DFT results

Task: estimate the TASK result for interstitial H at the interfaces of Si₃N₄ on both polar surfaces of Al₀.₂₅Ga₀.₇₅N (1.4 Å into the amorphous Si3N4 from interface 1, the metal face, (0001), of Al0.25Ga0.75N against Si3N4, bonded to 1 N at charge +1, bonded to 1 Si at charge -1) (remark: one site in one model; one charge is only metastable; the H stays a proton, with its electrons on the stack's own atoms; the same calculation in HSE06 missed its lab check).
Answer: +1/0 trap level above the Al₀.₂₅Ga₀.₇₅N valence band edge 3.75 eV

Task: estimate the HISS result for oxygen vacancy near the Al₂O₃/Al₀.₂₅Ga₀.₇₅N(0001) interface (2.9 Å deep in a-Al₂O₃ on N-face Al₀.₂₅Ga₀.₇₅N (000-1), interface 2, 3 Al neighbours) (remark: one site in one model; a metastable level in HSE06; the same calculation in HSE06 missed its lab check).
Answer: +1/0 trap level above the Al₀.₂₅Ga₀.₇₅N valence band edge 2.04 eV